When Pd-site Au (Au_Pd) (site 3 of 4) in keithconnite (Pd₂₀Te₇) (1 of 20 replaced) is calculated with DFT (r2SCAN), the a is 12.00 angstrom, the c is 11.21 angstrom, the average bond length at the dopant site (10 nearest neighbors) is 2.919 angstrom and the relative change in mean atomic volume is 0.678 %.

When a neutral La-on-Ba antisite (La_Ba) (8-fold site) in tetragonal Ba₃LaAu₄ [#123] (periodic cell with 32 atoms) is calculated with r2SCAN+SOC, the electronic DOS in a window of about ±0.4 eV centered on the Fermi energy is 0.720 states/eV per atom.

When cubic Fr₂NiCl₆ [#225] is calculated with HISS+SOC, the electron effective mass m* is 1.46 m₀.

When a (001)-oriented α-cristobalite GeO₂ surface [#92] (9.0 Å thick film) is calculated with hybrid DFT (HSE06), the computed min. direct gap is 3.958 eV. Experimentally, bulk GeO2 (rutile, P42/mnm) has a band gap of 4.6 eV.

When a neutral missing Tl atom (v_Tl) (site 1 of 2) in rhombohedral RbTlBr₃ [#148] (periodic cell with 40 atoms) is calculated with DFT (r2SCAN), the average outward movement of the atoms coordinating the defect site is 0.221 angstrom and the max. displacement of host atoms is 0.828 angstrom.

We ran hybrid DFT (HSE06) on a (110)-oriented monoclinic Tl₂RuCl₂Br₄ surface [#12] (11.3 Å thick film) and found that its maximum atom-resolved spin moment is 1.515 μ_B.

When Ta-site Hf (Hf_Ta) (next to 12 Co, 1 Ta and 3 W) in trigonal Ta₃WCo₈ [#156] (1 of 9 replaced) is calculated with DFT (r2SCAN), the a is 4.699 angstrom, the c is 7.684 angstrom, the average bond length at the dopant site (16 nearest neighbors) is 2.806 angstrom and the relative change in mean atomic volume is 0.569 %.

We ran DFT-PBEsol on a (100)-oriented tetragonal MgNiSi surface [#129] (3.8 Å thick film) and found that its surface formation energy is 1.40 J/m².

When Ca-site Er (Er_Ca) in cubic CaF₂ [#225] (1 of 8 replaced) is calculated with DFT-PBEsol, the a is 5.440 angstrom, the average bond length at the dopant site (8 nearest neighbors) is 2.376 angstrom and the relative change in mean atomic volume is 1.059 %.

We ran r2SCAN+D3(BJ) on a neutral Si interstitial (Siᵢ) in triclinic ordered Sn₀.₂₅Ge₀.₅₆₂₅Si₀.₁₈₇₅ [#1] (periodic cell with 32 atoms) and found that its computed E_gap (HOMO-LUMO) is 0.000 eV.

We ran WC on rhombohedral Hf₃N [#167] and found that its electronic DOS in a window of about ±0.2 eV centered on the Fermi energy is 0.699 states/eV per atom.

When tetragonal SrMg₂SnSi [#107] is calculated with DFT (r2SCAN), the electronic DOS in a window of about ±0.4 eV centered on the Fermi energy is 0.300 states/eV per atom.

We ran DFT (LDA) on vanadium-site Ag (Ag_V) in tetragonal VRh [#123] (1 of 16 replaced) (remark: doubtful: it includes the strain energy of another functional's geometry) and found that its energy of substitution is 1.32 eV.

When a (101)-oriented tetragonal Y₅Pd₄In surface [#123] (13.7 Å thick film) is calculated with rMS-RPBEl, the electronic DOS in a window of about ±0.2 eV centered on the Fermi energy is 0.561 states/eV per atom.

When monoclinic CeRuSn [#12] is calculated with DFT-PBEsol, the electronic DOS in a window of about ±0.2 eV centered on the Fermi energy is 1.226 states/eV per atom.

We ran hybrid DFT (HSE06) on a neutral Au-on-Ca antisite in CaYAu2Ga4 [Amm2] (32-atom cell, from the pure elements) (remark: doubtful: it includes the strain energy of another functional's geometry) and found that its energy of formation is 2.33 eV.

When a neutral B-on-As antisite (B_As) in monoclinic B₃NPAs [#8] (24-atom simulation cell, with respect to the elemental phases) is calculated with optB86b-vdW (remark: doubtful: it includes the strain energy of another functional's geometry), the energy of formation is -0.01 eV.

We ran BEEF-vdW on orthorhombic CoCrO₄ [#63] (remark: doubtful: it includes the strain energy of another functional's geometry) and found that its formation energy from the elements is -1.43 eV per atom.

We ran DFT (r2SCAN) on In-site Zn (Zn_In) (site 2 of 3) in tetragonal Ca₂AgIn₈ [#123] (1 of 32 replaced) and found that its electronic DOS in a window of about ±0.4 eV centered on the Fermi energy is 0.404 states/eV per atom.

When neutral He at an interstitial site (Heᵢ) in tetragonal Ca₅Ge₃ [#140] (32-atom supercell, Ge-rich conditions) is calculated with DFT (LDA) (remark: doubtful: it includes the strain energy of another functional's geometry), the energy of formation is 0.35 eV.

We ran OFR2 on tetragonal Zr₂TiO₆ [#136] (remark: doubtful: it includes the strain energy of another functional's geometry) and found that its formation energy from the elements is -3.38 eV per atom.

We ran SCAN on zincblende InSb and found that its computed E_gap (HOMO-LUMO) is 0.000 eV.

When rhombohedral La₃Au₃AsP₂H₃ [#146] is calculated with DFT (r2SCAN), the formation energy from the elements is -0.93 eV per atom.

We ran DFT-PBEsol on hexagonal ScGaO₃ [#194] and found that its a is 3.304 angstrom and its c is 12.24 angstrom.

When a (001)-oriented alpha-Np surface (8.3 Å thick film) is calculated with DFT-PBEsol, the computed band gap is 0.00 eV. Measurements on bulk Np (Pnma) find a band gap of 0 eV (a metal, no gap).

When a (100)-oriented orthorhombic CaNbBi₂O₈ surface [#65] (10.4 Å thick film) is calculated with r2SCAN+D3(BJ), the computed band gap is 0.00 eV.

We ran DFT (r2SCAN) on rhombohedral Ga₂Al₂NP₃ [#160] and found that its a is 3.682 angstrom and its c is 36.16 angstrom.

We ran hybrid DFT (HSE06) on a (110) thin film of MgYPt₂ (thickness of about 7 Å, with substitution of the outermost Mg by Cd) and found that its electron work function is 3.90 eV.

We ran hybrid DFT (HSE06) on Cs2Li3Br5 [C2/m] and found that its atomic volume is 31.9 A^3/atom.

When a (110)-oriented tetragonal FeCoPt surface [#107] (7.6 Å thick film) is calculated with PBEsol+DMFT, the largest long-lived d-shell local moment in the paramagnetic state is 2.754 μ_B and the largest instantaneous d-electron local moment is 2.920 μ_B.

When orthorhombic Nb₂Co₃Ir₃ [#69] is calculated with DFT (r2SCAN), the density is 14.51 g cm⁻³, the mean NN distance is 2.662 angstrom, the a is 7.494 angstrom, the lattice parameter b is 7.564 angstrom, the c is 7.584 angstrom and the mean nearest-neighbour (NN) distance of iridium for a coordination number of 12 is 2.668 angstrom.

We ran BEEF-vdW on a neutral Au vacancy (8-fold site) in Au4AgZn2Al [R-3m] (32-atom cell) and found that its electronic DOS in a window of about ±0.4 eV centered on the Fermi energy is 0.277 states/eV per atom.